{"formula": "Hf2ZrSnO8", "sg": "Immm, #71", "xc": "GGA-PBEsol", "mean electron effective mass [m_e]": 0.57}